According to HISS, F_O in a-InGaZnO4 (cooling rate 3 K/ps) (at an O site originally bonded to Ga at 1.85 Å, Zn at 2.03 Å, Zn at 2.07 Å, Zn at 2.09 Å) (remark: a learned potential made the glass; not checked against measurements; one site in one model) has a trap depth E_c − E_t (1+/1-) of -0.47 eV.